Calculated properties

coincidence interface of tetragonal MoSi2(110) with TiN(001), surface cell ratio 6:12, misorientation 1.7°, ε1 = 2.7% and ε2 = -3.8% in TiN by r²SCAN (remark: this method missed its lab check; an idealized interface; the partner is strained, as a thick film wouldn't be) => work of adhesion of the interface 1.18 J m-2
antipolar orthorhombic (Pbca) ZrO2 with Gd on 6.25% of the cation sites and compensating vacancies on 1.56% of the O sites, clamped to the polar phase's (001) plane at 0% biaxial strain, in its own lowest orientation, one quasi-random Zr30Gd2O63 cell by r2SCAN+rVV10 (remark: not checked against measurements) => minimum pseudocubic lattice parameter 5.062 Å, intermediate pseudocubic lattice parameter 5.088 Å, longest edge of the pseudocubic cell 5.277 Å
layer of SiO<sub>2</sub> on top of Si<sub>3</sub>N<sub>4</sub>, Si atom (bonded to 4 N at 1.71 to 1.84 Å; 3.1 Å from the defect's centre; 6.9 Å into the amorphous Si3N4 from the interface) at an N vacancy (charge -2; spin moment 1 μB; 4.6 Å into the amorphous Si3N4 from the interface) in a stack by r2SCAN ΔSCF on HSE06 geometries (remark: atoms' shifts narrowly missed their lab check; one small model of the interface; the mean of any spin-split line; atoms move off their sites; the frozen core made Si's shifts 12% too large in test molecules) => Si 2p core-electron binding energy shift (ΔCEBE), zeroed at the interior average of the amorphous Si<sub>3</sub>N<sub>4</sub> film without the defect -0.76 eV
α-Al<sub>2</sub>O<sub>3</sub> (R-3c), (H<sub>i</sub> + Ge<sub>Al</sub>) complex, charge -1, spin 1/2, about C3 symmetry, nucleus: O with 3 Al at 1.83 to 1.91 Å and 1 Ge at 1.95 Å, 1.95 Å from the atom with the most spin, mean of 3 alike by r2SCAN on HSE06 geometries => e²qQ/h for ¹⁷O 2.49 MHz, Voronoi spin population of the atom 0.065 electrons
pair of neutral Y and Cs atoms in vacuum, lowest-energy state found, with respect to the isolated atoms by scalar-relativistic Hartree-Fock (remark: not checked against measurements) => V(r = 0.8 Å) 644.2 eV, V(r = 0.9 Å) 420.0 eV, V(r = 1 Å) 286.6 eV, V(r = 1.1 Å) 200.6 eV, V(r = 1.2 Å) 142.2 eV, V(r = 1.3 Å) 101.7 eV
w-GaN:Sc with Sc at 33.3% of cation sites, (0001) film with ε<sub>xx</sub> = ε<sub>yy</sub> = -1% in the film plane, one Ga<sub>32</sub>Sc<sub>16</sub>N<sub>48</sub> SQS supercell, all dipoles reversed together via the layered hexagonal structure by r²SCAN (remark: not checked against measurements) => polarization reversal barrier 381.8 meV per formula unit, energy of the polarization-reversed state with respect to the starting state, for a fixed dopant arrangement 0.7 meV per formula unit
adsorbate-free Mo(110) surface, ordered monolayer of the alkyne C12H5F17 (R-C≡CH → RCC* + ½ H2, R = 1H,1H,2H,2H-perfluorodecyl), molecules packed at 2.38 per nm², 1 to a cell by r2SCAN+rVV10 on rev-vdW-DF2 geometries (remark: this kind of calculation missed its lab check; such changes were mostly too negative) => work function difference (coated minus uncoated) -0.05 eV
InGaZnO<sub>4</sub> (space group R3m) with 6.25% Zr substitution on the Zn sublattice (7.7×10²⁰ cm⁻³), crystalline, Ga and Zn in distinct layers, ordered neutral dopants, lattice constants fixed at pristine r2SCAN values, SOC neglected by LAK on r2SCAN geometries (remark: the same calculation in HSE06 missed its lab check) => optical band gap widening of the undoped host with the same number of electrons in the rigid-band model 1.409 eV, m*<sub>e</sub>,opt of the undoped host in the RBA at matched carrier density 0.497 m₀, unscreened intraband plasma energy ħω_p of the dopant-free host with the Fermi level rigidly shifted to the same electron density 2.06 eV
wurtzite AlN (P63mc), C on Al's site, charge -2, spin 1/2, about Cs symmetry, nucleus: Al with 4 N at 1.83 to 1.91 Å, 4.39 Å from the atom with the most spin by DD-PBE0 on HSE06 geometries (remark: this charge is never the stable one) => ²⁷Al nuclear quadrupole coupling constant (NQCC) 3.43 MHz, Voronoi spin population of the atom 0.003 electrons
W(110) (clean surface), reaction Mo(C6H6)2 → C12H11Mo* + H* (by C-H scission), 1.13 nm² surface unit cell, gas-phase pressure of 10 Pa by transition-state theory on r2SCAN+rVV10 (remark: this method missed its lab check on sticking probabilities; a structure isn't fully relaxed; assumes that the H is carried off; crowded by its periodic images; the adsorbed molecule has a nearly broken bond) => log10 of the site-normalised net rate (s⁻¹) at 150 °C, parallel reactions not considered -0.6, log10 of the site-normalised net rate (s⁻¹) at 250 °C, parallel reactions not considered 2.3, log10 of the site-normalised net rate (s⁻¹) at 350 °C, parallel reactions not considered 3.9, log10 of the site-normalised net rate (s⁻¹) at 450 °C, parallel reactions not considered 4.1
non-crystalline Ga-Zn oxide of metal composition Ga:Zn = 5:1, O atom (bonded to 1 Ga and 2 Zn; 3.29 Å from the defect) at an O vacancy holding one H (charge +1; as H on metal; the missing O was bonded to 2 Ga and 1 Zn; nearest metals Ga at 1.9 Å, Ga at 2.0 Å, Ga at 3.2 Å, Ga at 3.3 Å and Zn at 3.5 Å) by HSE06 on r2SCAN geometries (remark: such values missed their lab check; a learned potential made the glass; the sign means little, as η is near 1) => ¹⁷O quadrupole coupling C_Q (eQV_zz/h) -5.61 MHz
interfacial carbon interstitial in coincidence-matched NiSi<sub>2</sub>(111)/3C-SiC(111) with Si termination on both slabs, most stable interstitial site, one solute atom per 1.13 nm², matched at 9:13 surface cells, rotated by 13.9°, SiC strained by 2.9% and 2.9% by r²SCAN (remark: not checked against measurements; an idealized interface, with no sites tried inside the SiC) => energy of the segregated solute minus that of the solute at an interstitial site in bulk NiSi<sub>2</sub> -1.87 eV
pair of neutral Ge and Br atoms in vacuum, lowest-energy state found, with respect to the isolated atoms by scalar-relativistic PBE0 (remark: not checked against measurements) => V(r = 0.25 Å) 11319.2 eV, V(r = 0.3 Å) 7336.8 eV, V(r = 0.35 Å) 4881.1 eV, V(r = 0.4 Å) 3409.3 eV, V(r = 0.45 Å) 2439.2 eV, V(r = 0.5 Å) 1775.4 eV
two-quintuple-layer α-In<sub>2</sub>Se<sub>3</sub> slab with stacking sequence AcBbA-BcCaB and both tetrahedral sides adjoining the van der Waals gap, registry given bottom first, anions in caps, symmetric dual-gate FET doping, electronic T = 300 K, frozen ions by rev-vdW-DF2 with spin-orbit coupling (remark: not checked against measurements) => layer-resolved carrier fraction (layer 1 from the bottom, n<sub>e</sub> = 0.3×10¹³ cm⁻²) 0.48, layer-resolved carrier fraction (layer 2 from the bottom, n<sub>e</sub> = 0.3×10¹³ cm⁻²) 0.52, layer-resolved carrier fraction (layer 1 from the bottom, n<sub>e</sub> = 1×10¹³ cm⁻²) 0.49, layer-resolved carrier fraction (layer 2 from the bottom, n<sub>e</sub> = 1×10¹³ cm⁻²) 0.51, layer-resolved carrier fraction (layer 1 from the bottom, n<sub>e</sub> = 3×10¹³ cm⁻²) 0.49, layer-resolved carrier fraction (layer 2 from the bottom, n<sub>e</sub> = 3×10¹³ cm⁻²) 0.51
second transition state in the aqueous cleavage of the Si-O bond of Si(CH(CH3)2)(OH)2-OSiH3 (a cluster model of a low-k film or a silane's monolayer) by water (helped by H3PO4), 3 further explicit waters, etchant at 1 mol/L, associative path; at this point: Si-O breaks and H transfer by ωB97M-V/SMD//B3LYP-D4 => Si-O WBO (bond to leaving group) 0.32, partial charge on the central Si from IAO population analysis 1.77 e, IAO charge on the leaving O -0.84 e
InGaZnO<sub>4</sub> (P2/m), (V<sub>Ga</sub> + Al<sub>Ga</sub>) complex, net charge -3, row-wise ordering of Ga and Zn atoms by r²SCAN (remark: such values missed their lab check) => ΔE<sub>B</sub>(O 1s) w.r.t. perfect bulk (initial-state approx., 1 atom, 1.1 Å from defect center) -2.50 eV, initial-state O 1s BE shift vs. pristine bulk (one atom at 2.5 Å from the defect center, lower-valued of 2 distinct environments there) -1.22 eV, initial-state O 1s core-level shift (CLS, binding-energy scale) from pristine bulk for one atom in the shell 2.5 Å from the defect center, higher in value of the shell's 2 site classes -1.03 eV, initial-state O 1s BE shift vs. pristine bulk (one atom at 2.7 Å from the defect center, lower-valued of 2 distinct environments there) -2.09 eV, initial-state O 1s core-level shift (CLS, binding-energy scale) from pristine bulk for one atom in the shell 2.7 Å from the defect center, higher in value of the shell's 2 site classes -1.87 eV, ΔE<sub>B</sub>(O 1s) w.r.t. perfect bulk (initial-state approx., 1 atom, 2.8 Å from defect center) -1.24 eV
perovskite SrZrO3, (001) film at +3% biaxial strain, space group Pnma by PBEsol (remark: not checked against measurements) => wavenumber of the lowest-lying optic mode at the Brillouin-zone centre (20-atom cell, no LO–TO splitting) 72 1/cm, frequency of the highest zone-center optical mode (20 atoms per cell, no LO/TO splitting) 750 1/cm
RhH(CO)<sub>2</sub>/RhAl(110) with mixed Al/Rh termination by rev-vdW-DF2 => net charge of the adsorbed species by Bader analysis -0.97 e, Δφ on adsorption at 1.01 nm² per adsorbate 0.33 eV, highest harmonic vibrational frequency of the adsorbate 2022 1/cm
P substituting for Cu at the coincidence interface of Al-terminated θ-CuAl2(001) with TiN(001), interfacial solute density of one atom per 0.72 nm², 1:4 surface cells in coincidence at 0°, TiN side strained by 0.3% and 0.3% by r²SCAN (remark: this method missed its lab check; an idealized interface, with no sites tried inside the TiN) => Rice-Wang change in work of separation per solute atom, solute on the TiN fracture surface (negative if embrittling) 0.23 eV, change in Griffith work of interfacial separation due to the solute, per unit area, solute on the TiN free surface after cleavage 0.05 J m-2
self-trapped holes (a peroxide at charge +2) in amorphous Ga-Zn oxide (Ga:Zn = 1:1), on atoms within a few Å of an O site at the top of the valence band, originally bonded to Zn at 1.84 Å, Zn at 1.85 Å, Zn at 1.94 Å by HSE06 (relaxed in HSE06) (remark: a learned potential made the glass; not checked against measurements, and a related check on crystals missed; one site in one model) => transition level ε(2+/0) measured down from the CBM 2.45 eV, transition level ε(2+/1+) measured down from the CBM 2.29 eV, transition level ε(1+/0) measured down from the CBM 2.60 eV, transition level ε(2+/0) measured from the VBM 0.50 eV, transition level ε(2+/1+) measured from the VBM 0.66 eV, transition level ε(1+/0) measured from the VBM 0.35 eV
amorphous In-Ga-Zn oxide (In:Ga:Zn = 1:2:1), In atom (bonded to 5 O; 3.73 Å from the defect) at an O vacancy (charge 0; the missing O was bonded to 1 Ga and 3 Zn; nearest metals Zn at 1.5 Å, Zn at 1.6 Å, Zn at 1.6 Å, Ga at 2.7 Å and In at 3.5 Å) by LAK on r2SCAN geometries (remark: such values missed their lab check, which had only other elements; a learned potential made the glass) => ¹¹⁵In quadrupolar coupling constant C_Q -117 MHz
wurtzite-type GaN with calcium substituted on 25% and hafnium on 25% of the cation sites, stress-free, Ga<sub>24</sub>Ca<sub>12</sub>Hf<sub>12</sub>N<sub>48</sub> SQS supercell, one configuration, monodomain by HSE06 (remark: the same calculation in r2SCAN+rVV10 missed its lab check) => piezoelectric strain coefficient d<sub>33</sub> 22.9 pm/V, piezoelectric strain coefficient d<sub>31</sub> -8.7 pm/V, piezoelectric strain coefficient d<sub>15</sub> -3.4 pm/V, d33,f (clamped film, along c) 11.38 pm/V
Cu2O(100) with 5.6 bridging OH per nm² (a model of copper's native oxide), reaction Ru(PhEt)(Et-chd) → Ru(PhEt)* + Et-chd (Ru(PhEt)(Et-chd) = (1-ethyl-1,4-cyclohexadiene)(ethylbenzene)ruthenium), 1.43 nm² cell, gas at 10 Pa by transition-state theory on rev-vdW-DF2//r2SCAN+rVV10 (remark: this method missed its lab check on sticking probabilities; a higher saddle may lie on the way; a lower path may exist; crowded by its periodic images; with estimated vibrations) => log10 of the site-normalised net rate (s⁻¹) at 150 °C, parallel reactions not considered -22.2, log10 of the site-normalised net rate (s⁻¹) at 250 °C, parallel reactions not considered -18.5, log10 of the site-normalised net rate (s⁻¹) at 350 °C, parallel reactions not considered -15.9, log10 of the site-normalised net rate (s⁻¹) at 450 °C, parallel reactions not considered -14.1
bare RuAl(110), surface Ru atom (bonded to 6 Al and 4 Ru, and to 2 F of the adsorbate; 0.1 Å above the adsorbate-free surface's top heavy atom) beside reacted hexafluorobutadiene (split into 3 × F (on Al and Ru) and C4F3 (on Al and Ru)), coverage 1.00 per nm² by PBEsol ΔSCF on r2SCAN+rVV10 geometries (remark: its lab check passed, but had no case like this; other products may be lower) => Ru 3d5/2 binding energy shift relative to the substrate peak 0.08 eV